Simulation summary

NiCo3Ti2Si4 (space group C222); DFT (PBEsol); ΔE_f: -0.69 eV per atom
Pt4Fe5 (space group I4/mmm), collinear AFM, moments changing sign from one (001) plane to the next; DFT (PBEsol); net magnetic moment μ: 0.00 μ_B/atom
Nb (space group Fd-3m); hybrid DFT (HSE06); polycrystalline transverse sound velocity: 2.361 km/s; Debye temperature from elastic wave velocities: 300.2 K; vs experiment: Nb (Im-3m): transverse speed of sound = 2.1 km/s (polycrystal, 293 K), Debye temperature = 277 K (from elastic constants, T to 0 K)
Zn6Au2PdTa3 (space group Cmmm); r²SCAN+rVV10; DOS within ~0.4 eV of E_F: 0.364 states/eV per atom
Ir6TiNb (space group P-6m2); LAK; volume: 15.0 Å^3/atom
MgCd4S5 (space group I-4m2); DFT (r2SCAN); m_e*: 0.19 m0
SnHf3 (space group Pm-3n); PET-MAD-S 1.6 (machine-learned potential); longitudinal acoustic velocity (polycrystalline average): 3.535 km/s; polycrystalline transverse sound velocity: 1.807 km/s; Debye temperature from elastic wave velocities: 216.4 K
ScNi5In2 (space group I4/mmm); DFT (PBEsol); ΔE_f: -0.21 eV per atom
MoSrS4 (space group I4_1/amd), ε_biax = +3% in the (001) plane; M06-SX; theoretical bandgap: 2.19 eV
alpha-CF4 (space group C2/c), at 1 GPa; HSE06+BSE; binding energy E_bind of the lowest momentum-direct exciton: 3.376 eV; lowest bright exciton energy: 9.782 eV; refractive index n at 589 nm with electron-hole interaction: 1.367
Ca4N2HCl (space group R-3m); DFT (PBEsol); theoretical bandgap: 2.16 eV
urea phase I (CH4N2O), 2 GPa; DFT (LDA); m_h* (harmonic average over directions): 3.794 m0
Zn3HgMgS5 (space group Imm2); hybrid DFT (HSE06); theoretical bandgap: 2.46 eV
Nb10Ta (space group C2/m), ε_biax = +1.5% in the (001) plane; BEEF-vdW; DOS within ~0.4 eV of E_F: 1.418 states/eV per atom
Ag2KSbCl6 (space group R3); DFT (PBEsol); a: 7.015 Å; lattice constant c: 20.51 Å; density ρ: 3.358 g/cc; mean nearest-neighbour (NN) spacing: 2.577 Å
Ga4CdAs4Se (space group R3m), +3% axial strain in the [11-20] direction; hybrid DFT (HSE06); volume: 24.3 Å^3/atom